DFT results

Formula & Space group & System & Functional & Result \\
\hline
GaGeO$_3$ & P$\bar{3}$1m & - & r²SCAN & density 5.05 g/cc; E$_{compound}$ − E$_{competing}$ phases 46 meV atom⁻¹; crystal binding energy relative to isolated atoms 4.82 eV/atom \\
La$_2$Sc$_2$O & P4/mmm & - & r²SCAN & density 5.26 g/cc; E$_{compound}$ − E$_{competing}$ phases 8 meV atom⁻¹; DOS(E$_F$) 0.64 per eV per atom \\
arsenopyrite (FeAsS) & - & - & a photodiode's simulation (drift-diffusion, with HSE06's gap and AMSET on r2SCAN's bands) & bandwidth (BW) as a photodiode 1.07 GHz; bandwidth-efficiency product (BEP) 1.07 GHz; saturation current density J$_{sat}$ 118.5 A/cm²; QE at 355 nm 100 % \\
Sc$_2$Mo & P4/nmm & - & r²SCAN & average volume per atom 21.4 A^3/atom \\
La2AlTe & Cmcm & - & r²SCAN & phonon mean free path at 50% cumulative lattice thermal conductivity at 300 K (BTE, r2SCAN) 40.9 nm; r2SCAN BTE 4ph share of heat-carrying phonon scattering at T = 300 K 14.0 % \\
Pd$_6$HgTe$_2$ & I$\bar{4}$m2 & - & linear response in r2SCAN & electron-phonon interaction constant λ 0.64 \\
SiSe$_2$ & P2$_1$/c & - & r2SCAN+rVV10 & rigidity modulus 11 GPa; modulus of elasticity 27 GPa \\
CaAuGa & Pnma & (201) facet & r²SCAN & work function Φ 3.31 eV \\
Hg$_2$ZnTe$_3$ & Cc & - & Boltzmann equation in r2SCAN+rVV10 & relative coherence contribution to the lattice thermal conductivity at 300 K (BTE, r2SCAN) 17.72 %; lattice thermal conductivity anisotropy ratio κ$_{max}$/κ$_{min}$ at 300 K (BTE, r2SCAN) 1.36; minimum over directions of the lattice thermal conductivity κ$_l$ at 300 K from r2SCAN Boltzmann transport 0.47 W/(m K); mean relative phonon linewidth at 300 K (BTE, r2SCAN) 6.33 %; average lattice thermal conductivity at 300 K from the Boltzmann transport equation with r2SCAN 0.57 W/(m K) \\
Ca$_3$Zr$_2$O$_7$ & I4/mmm & gap: HSE06, wavelength: 190, period: 100, width: 30, height: 150 & r2SCAN with the gap of HSE06, with independent particles & index of refraction of the film at 190 nm 2.78; imaginary refractive index k of the film at 190 nm 0.55 \\
Ca$_3$Sn$_2$N$_2$ & P2$_1$/m & - & HSE06 & formation enthalpy -0.59 eV/atom \\
Na$_3$VO$_4$ & I$\bar{4}$2m & - & Boltzmann equation in r2SCAN & relative coherence contribution to the lattice thermal conductivity at 300 K (BTE, r2SCAN) 7.00 %; lattice thermal conductivity anisotropy ratio κ$_{max}$/κ$_{min}$ at 300 K (BTE, r2SCAN) 1.08; minimum over directions of the lattice thermal conductivity κ$_l$ at 300 K from r2SCAN Boltzmann transport 4.88 W/(m K); mean relative phonon linewidth at 300 K (BTE, r2SCAN) 2.70 %; average κ$_L$ (r2SCAN, 300 K) 5.1 W/(m K) \\